At the DFT (r2SCAN) level, orthorhombic NbPdB [Cmcm] (face: (0 1 0), rich: Nb) shows an E_surf of the energetically preferred (010) termination in the Nb-rich limit of 1.91 J/m^2 and a work function of the energetically preferred (010) termination in the niobium-rich limit of 4.56 eV.